{"formula": "Mg6RhIn2", "sg": "P31m", "case": "Cd substituting for In, 1 in 12", "xc": "r²SCAN", "substitution energy [eV]": 0.21}
{"formula": "cubic AgCa2In", "sg": "Fm-3m", "case": "neutral Ag_In center, supercell size: 32 atoms, reference: pure elements", "xc": "PET-MAD-S 1.6 (machine-learned potential)", "formation energy [eV]": 0.54}
{"formula": "tetragonal In9Mg2Sr", "sg": "P4/mmm", "xc": "r²SCAN", "lattice constant a [Å]": 4.646, "lattice constant c [Å]": 14.21}
{"formula": "monoclinic Ge8Mo2RuTa", "sg": "Pm", "xc": "r²SCAN", "density of states within about 0.4 eV of the Fermi level [states/eV per atom]": 0.253}
{"formula": "tetragonal AgS4Zr2", "sg": "I41/amd", "case": "Hf_Zr center, sublattice concentration 1/8", "xc": "r²SCAN", "lattice constant a [Å]": 7.564, "lattice constant c [Å]": 10.74, "mean distance from the doped site to its 6 nearest neighbours [Å]": 2.559, "change in volume per atom [%]": -0.256}
{"formula": "Ga7P3Sb4", "sg": "Cm", "case": "Cd substituting for Ga (site 1 of 7), 1 in 21", "xc": "PET-OMAD-S (machine-learned potential)", "substitution energy [eV]": 0.76}
{"formula": "FGaS", "case": "2D sheet", "xc": "PBEsol", "remark": "doubtful", "electron affinity [eV]": 3.61}
{"formula": "Ca4NiO6", "sg": "R-3c", "case": "Se substituting for O, 1 in 24", "xc": "LDA+U", "net spin moment of the cell [μB]": 4, "largest spin moment on one atom [μB]": 1.528}
{"formula": "tetragonal AlAu4Y5", "sg": "P4/mmm", "case": "(101) slab, slab thickness = 10.5 Å", "xc": "HSE06", "remark": "doubtful: it includes the strain energy of another functional's geometry", "surface energy [J/m2]": 1.37}
{"formula": "Cr3Rh4", "sg": "I4/mmm", "case": "(100) surface, 5.3 Å film", "xc": "PBEsol", "remark": "doubtful: the cells may differ in a second way, such as a distortion that only some of them made, so their differences needn't come from the stated change", "work function [eV]": 4.81}
{"formula": "PtAgBi2", "sg": "P-3m1", "xc": "PBEsol", "lowest optical phonon at the zone centre (negative if imaginary) [cm⁻¹]": 75.56}
{"formula": "rhombohedral CoPt3", "sg": "R-3m", "case": "(11-20) slab, slab thickness = 5.4 Å", "xc": "HSE06", "density of states within about 0.2 eV of the Fermi level [states/eV per atom]": 0.366, "spin polarisation near the Fermi level [%]": -35.84, "largest spin moment on one atom [μB]": 2.490}